LDA predicts that V5Ru2 (001) [C2/m] (thickness t = 13.1 Å) (remark: doubtful: it includes the strain energy of another functional's geometry) has an E_surf of 3.37 J m⁻².

PBEsol gives MgLaRu (10-10) [P-62m] (thickness t = 12.5 Å) an E_surf of 0.97 J m⁻².

Stillinger-Weber (force field) predicts that the (010) surface of Cd4HgSeTe4 [Cm] (9.1 Å film) has an E_surf of 0.58 J m⁻².

optPBE-vdW gives the (001) surface of V4SbSe8 [F-43m] (10.2 Å film) (remark: doubtful: it includes the strain energy of another functional's geometry) an E_surf of 0.29 J m⁻².

SCAN+rVV10 predicts that PbSn2Te3 (010) [Immm] (thickness t = 9.5 Å) (remark: doubtful: it includes the strain energy of another functional's geometry) has an E_surf of 0.34 J m⁻².

WC gives NaO2Br (010) [P2_1/c] (thickness t = 11.3 Å) (remark: doubtful: it includes the strain energy of another functional's geometry) an E_surf of 0.20 J m⁻².

SOGGA predicts that PtPb2 (100) [I4/mcm] (thickness t = 13.9 Å) (remark: doubtful: it includes the strain energy of another functional's geometry) has an E_surf of 0.61 J m⁻².

PBEsol predicts that BaPd2Ge (10-10) [R-3m] (thickness t = 12.6 Å) has an E_surf of 1.08 J m⁻².

LDA predicts that V3Cr3Ge2 (10-10) [R32] (thickness t = 9.4 Å) (remark: doubtful: it includes the strain energy of another functional's geometry) has an E_surf of 3.14 J m⁻².

MACE-MPA-0 (machine-learned potential) gives delta-lithium aluminium oxide (110) (thickness t = 8.2 Å) an E_surf of 1.72 J m⁻².

LDA gives tetragonal triuranium silicide (101) (thickness t = 9.7 Å) (remark: doubtful: it includes the strain energy of another functional's geometry) an E_surf of 2.07 J m⁻².

r2SCAN+SOC gives Nb2MoZn (110) [P4/mmm] (thickness t = 6.9 Å) (remark: doubtful: it includes the strain energy of another functional's geometry) an E_surf of 2.35 J m⁻².

OFR2 gives Ni2AuSn2Sb2 (0001) [R-3m] (thickness t = 8.8 Å) (remark: doubtful: it includes the strain energy of another functional's geometry) an E_surf of 0.61 J m⁻².

r2SCAN+SOC predicts that the (10-10) surface of Sc2PdGa3 [P63/mmc] (13.7 Å film) (remark: doubtful: it includes the strain energy of another functional's geometry) has an E_surf of 1.25 J m⁻².

optB88-vdW gives Sc4RhGa3 (110) [P4/mmm] (thickness t = 11.6 Å) (remark: doubtful: it includes the strain energy of another functional's geometry) an E_surf of 1.37 J m⁻².

r2SCAN gives WRh3 (10-10) [P6_3/mmc] (thickness t = 14.1 Å) an E_surf of 2.60 J m⁻².

BEEF-vdW predicts that Co4PdNi (11-20) [P-6m2] (thickness t = 3.8 Å) (remark: doubtful: it includes the strain energy of another functional's geometry) has an E_surf of 2.13 J m⁻².

BLYP predicts that the (11-20) surface of CaHg2 [P6/mmm] (9.8 Å film) has an E_surf of 0.73 J m⁻².

r2SCAN predicts that Mn2Ni4Zn3 (110) [C2/m] (thickness t = 9.9 Å) (remark: doubtful: it includes the strain energy of another functional's geometry) has an E_surf of 1.89 J m⁻².

HSE06 predicts that ScZr2Ni2 (100) [P4/mbm] (thickness t = 10.9 Å) (remark: doubtful: it includes the strain energy of another functional's geometry) has an E_surf of 1.60 J m⁻².

HSE06 predicts that In3Al2AsSb4 (100) [I-4m2] (thickness t = 8.9 Å) has an E_surf of 0.46 J m⁻².

HSE06 gives MgCu5 (10-10) [R32] (thickness t = 6.5 Å) (remark: doubtful: it includes the strain energy of another functional's geometry) an E_surf of 1.34 J m⁻².

HSE12s predicts that PdAu2Sn4 (010) [C2/m] (thickness t = 10.4 Å) (remark: doubtful: it includes the strain energy of another functional's geometry) has an E_surf of 0.82 J m⁻².

HSE06 predicts that the (001) surface of RbZnI3 [C2/m] (17.5 Å film) has an E_surf of 0.03 J m⁻².

r2SCAN+rVV10 predicts that the (100) surface of VCr8 [I4/mmm] (8.5 Å film) (remark: doubtful: it includes the strain energy of another functional's geometry) has an E_surf of 4.38 J m⁻².

TM predicts that MgHfAs2 (10-10) [R-3m] (thickness t = 5.5 Å) (remark: doubtful: it includes the strain energy of another functional's geometry) has an E_surf of 1.22 J m⁻².

PET-OMat-S (machine-learned potential) gives NiAu2Zn3 (101) [P4/mmm] (thickness t = 8.6 Å) an E_surf of 1.00 J m⁻².

PBEsol gives elemental rhodium (001) (thickness t = 17.0 Å) an E_surf of 2.76 J m⁻².

PBEsol gives the (001) surface of Cu2Al [Cmcm] (10.6 Å film) an E_surf of 1.35 J m⁻².

r2SCAN+SOC predicts that MgHfZn2 (110) [Fm-3m] (thickness t = 9.1 Å) has an E_surf of 1.39 J m⁻².

MACE-MPA-0 (machine-learned potential) predicts that La2Fe2Al2C (010) [C2/m] (thickness t = 6.3 Å) has an E_surf of 1.26 J m⁻².

PET-OMAD-S (machine-learned potential) predicts that NbW (010) [Amm2] (thickness t = 9.6 Å) has an E_surf of 3.28 J m⁻².